First-principles data

RPBE predicts that ordered Sn-for-Si substitution (1 per 32 Si sites) in Si in Fd-3m (neutral Si31Sn cell of symmetry I-43m, in shear on (111) along [11-2], other stresses relaxed) has a true shear stress (at 1.4% shear strain) of 0.73 GPa, a true shear stress (at 3.5% shear strain) of 1.77 GPa, a true shear stress (at 7% shear strain) of 3.35 GPa, a true shear stress (at 10.5% shear strain) of 4.66 GPa, a true shear stress (at 14% shear strain) of 5.67 GPa and a true shear stress (at 17.5% shear strain) of 6.38 GPa.